Calculated properties

Calculations on a Pt dopant on an Ir site in orthorhombic YIrSn [Pnma] (1-in-8 replacement) with TM (remark: doubtful: it includes the strain energy of another functional's geometry) yield a substitution energy of -0.71 eV. With r²SCAN+SOC, we obtain for a vanadium dopant on a Ta site in tetragonal Ti3TaIn2 [P4/mmm] (1-in-4 replacement) (remark: doubtful: it includes the strain energy of another functional's geometry) a substitution energy of 0.07 eV. With PBEsol, we obtain for a Hg dopant on an Al site in hexagonal Zr5AlSb3 [P6_3/mcm] (1-in-4 replacement) a substitution energy of 0.33 eV. With OFR2, we obtain for an Ir dopant on a Pt site in hexagonal PtPd3 [P-6m2] (1-in-9 replacement) (remark: doubtful: it includes the strain energy of another functional's geometry) a substitution energy of 0.37 eV. With rVV10, we obtain for an I dopant on a Se site in triclinic NbMoS3Se [P1] (1-in-6 replacement) a substitution energy of -0.18 eV. Calculations on an I dopant on a S site (site 3 of 3) in orthorhombic Cd6S5Se [Pmmm] (1-in-20 replacement) with SG4 (remark: doubtful: it includes the strain energy of another functional's geometry) yield a substitution energy of 0.19 eV. With PET-OMAD-S (machine-learned potential), we obtain for a Li dopant on an Ag site in tetragonal AgAl4 [I4/mmm] (1-in-5 replacement) a substitution energy of -0.36 eV. With r2SCAN, we obtain for a Sr dopant on a Ca site (14-fold site) in orthorhombic Ca5MgGa2 [Fmmm] (1-in-20 replacement) a substitution energy of 0.21 eV. With HSE06, we obtain for Be substituting for Pd in delta-Pd2Al3 [P-3m1] (1 in 18) a substitution energy of 2.35 eV. Calculations on a Be dopant on an Al site in orthorhombic Ga3AlBAs5 [Imm2] (1-in-5 replacement) with r2SCAN yield a substitution energy of 0.88 eV. With HSE06, we obtain for Ge substituting for Ni (site 1 of 2) in La4Ni3O8 [I4/mmm] (1 in 6) (remark: doubtful: it includes the strain energy of another functional's geometry) a substitution energy of -1.92 eV. With MACE-MPA-0+D3(BJ) (machine-learned potential), we obtain for an Al dopant on a Cd site in cinnabar-type CdTe [P3_121] (1-in-12 replacement) a substitution energy of 0.23 eV. Calculations on a Pb dopant on an Al site in tetragonal ordered Fe3Ga0.5Al0.5 [P4/mmm] (1-in-4 replacement) with r²SCAN+rVV10 yield a substitution energy of 2.43 eV. Calculations on Al substituting for Si (next to 1 Ir, 4 Ni and 4 Pd) in IrPdNi2Si2 [P4mm] (1 in 8) with r2SCAN yield a substitution energy of 0.43 eV. Calculations on an Ag dopant on a Pd site (next to 2 Cu, 2 In and 8 Pd) in tetragonal Pd6CuIn [P4/mmm] (1-in-24 replacement) with PET-MAD-S 1.6 (machine-learned potential) yield a substitution energy of 0.24 eV. With PET-OMAD-S (machine-learned potential), we obtain for an As dopant on a Si site in tetragonal Zr2Si2TeSe [P4mm] (1-in-8 replacement) (remark: doubtful: it relaxed to a cell whose proportions differ from the given one's by over 8%) a substitution energy of -0.23 eV. Calculations on a Rh dopant on an In site in InGaO3 II (1-in-6 replacement) with PET-OMat-S (machine-learned potential) yield a substitution energy of 2.23 eV. Calculations on a Cd dopant on an In site in trigonal Mg6RhIn2 [P31m] (1-in-12 replacement) with MACE-MPA-0 (machine-learned potential) yield a substitution energy of 0.09 eV. With r²SCAN+SOC, we obtain for a Sb dopant on a Ge site in trigonal Y3Al4Ge2 [P31m] (1-in-6 replacement) (remark: doubtful: it includes the strain energy of another functional's geometry) a substitution energy of 0.31 eV. With PBEsol, we obtain for a Zr dopant on an Y site in trigonal YScPt [P31m] (1-in-9 replacement) a substitution energy of 0.52 eV. Calculations on a P dopant on a C site (site 2 of 4) in triclinic Hf5Ti2C7 [P-1] (1-in-14 replacement) with HSE06 yield a substitution energy of 0.72 eV. Calculations on a Re dopant on a Mg site in gamma-Mg2SiO4 (1-in-8 replacement) with r2SCAN (remark: doubtful) yield a substitution energy of 7.10 eV. Calculations on Cd substituting for Nb in A15 Nb3Ge [Pm-3n] (1 in 24) with PET-MAD-S 1.6 (machine-learned potential) yield a substitution energy of 1.29 eV. With PBEsol, we obtain for Cl substituting for S in PdPt3S4 [P42/m] (1 in 16) a substitution energy of 1.36 eV.